DFT results

amorphous HfO2 with 6.7 OH per nm², reaction O-H* + Hf(NEtMe)4 → O-Hf(NEtMe)3* + HNEtMe (Hf(NEtMe)4 = tetrakis(ethylmethylamido)hafnium) at a full inhibitor layer of ethanol (bound by EtOH + OH* → C2H5O* + H2O; 5.9 per nm²), 1.19 nm² cell | optB88-vdW//r2SCAN+rVV10 (remark: not checked against measurements; a lower path may exist; crowded by its periodic images; from a constrained structure, not a true saddle; one patch of a glass that a learned potential made) | activation barrier (from the adsorbed state) 5.54 eV